Calculated properties

When a nanosheet of Br4 Mg1 Mn1 is calculated with GGA-PBEsol, the mean distance to the nearest neighbour is 2.659 Å, the height between the outermost atoms is 3.008 Å, the lattice constant a is 3.805 Å, the lattice constant b is 6.587 Å and the mean distance from the Mn site to its 6 nearest neighbours is 2.658 Å.

We ran GGA-PBE on Ga3 Pd5 (No. 55) and found that its energy of formation is -0.62 eV/atom.

When ScInN2 (C2/m) (-1.6% biaxial strain in the (001) plane) is calculated with PET-OMAD-S (machine-learned potential), the volume is 11.6 Å³/atom.

When a nanosheet of S6 Ti1 W1 Zr1 is calculated with r²SCAN, the work function is 5.59 eV.

We ran GW (G₀W₀@LDA) on h-BN (No. 194) (uniaxially strained by +1.5% along [1$\bar{1}$00], zero transverse strain) and found that its calculated band gap is 4.82 eV. Measurements on unstrained BN (hexagonal, P63/mmc) find a band gap of 5.9 eV (direct).

We ran r²SCAN on 2H-WS$_{2}$ (No. 194) and found that its calculated band gap is 1.12 eV. Experimentally, it has a band gap of 1.4 eV (indirect, bulk).

When Nb3 Sn1 (No. 221) (-0.5% biaxial strain parallel to (111)) is calculated with PW91 (remark: doubtful), the mean Fermi velocity is 2.959 10⁵ m/s.

We ran GGA-PBE on CoAuSe4 (P21/c) (-1% biaxial strain in the (001) plane) and found that its longest distance from Au to its first shell of neighbours is 2.948 Å and its strain normal to the (001) plane is 0.860 %.